{"formula": "SnO2 (P42/mnm) with a substitutional sulfur concentration of 1.7×10²¹ cm⁻³ (3.12% of the oxygen positions)", "case": "periodic array of neutral dopants, at the undoped r2SCAN lattice, site symmetry m, no spin-orbit coupling", "xc": "LAK on r²SCAN geometries", "remark": "not checked against measurements; another form is close in energy, and other methods may prefer it; the valence band edge is ill-defined", "calculated mean energy of the S p level in the gap (above the valence band edge) [eV]": 0.31, "calculated bottom of the S p level in the gap (above the valence band edge) [eV]": 0.28, "calculated top of the S p level in the gap (above the valence band edge) [eV]": 0.36, "filling of the S p level in the gap [%]": 100, "share on S of the S p level in the gap [%]": 45}
{"formula": "monoclinic β polymorph of Ga2O3 (C2/m) with O-site S doping (site fraction 2.78%, dopant density 1.6×10²¹/cm³)", "case": "periodic array of neutral dopants, site beside 3 Ga (1 of them tetrahedral), at the undoped r2SCAN lattice, no spin-orbit coupling", "xc": "r2SCAN", "remark": "not checked against measurements; the valence band edge is ill-defined", "calculated mean energy of the S p level in the gap (above the valence band edge) [eV]": 0.34, "calculated bottom of the S p level in the gap (above the valence band edge) [eV]": 0.17, "calculated top of the S p level in the gap (above the valence band edge) [eV]": 0.46, "filling of the S p level in the gap [%]": 100, "share on S of the S p level in the gap [%]": 31}